According to HISS, CdCu2SiSeSTe2 (P1) has a longitudinal speed of sound in a polycrystal of 4.218 km/s, a transverse speed of sound in a polycrystal of 2.232 km/s and an elastic Debye temperature of 256.8 K.